We ran PBEsol on the (110) surface of NpTe (Pm-3m) (15.7 Å film) and found that its net moment is 2.4 μB/atom.
We ran HSE06 on a (10-10)-oriented Rb2LiTiCl6 surface (#164) (6.0 Å slab) and found that its net moment is 0.1 μB/atom.